Computed values

hexafluorobutadiene adsorbed on bare monoclinic ZrO2(-111), coverage 0.75 per nm², reacted: split into C4F4 (on O and Zr) and 2 × F (on Zr), 2 C-F bonds opened by RPBE-D3//r2SCAN+rVV10 (remark: not checked against measurements; other products may be lower) -> energy of reactive adsorption from the gas phase, negative for exothermic adsorption -2.83 eV
bare TiN(100) surface, (benzene)(1,3-cyclohexadiene)ruthenium adsorbed on a full inhibitor layer of butanethiol (bound by BuSH → C4H9S* + ½ H2; 5.6 per nm²), less one molecule per cell,, 1.78 nm² of surface per supercell by r2SCAN+rVV10 (remark: not checked against measurements; the reference layer relaxed to a lower form) -> E$_{ads}$ of the molecule (negative = bound) -0.62 eV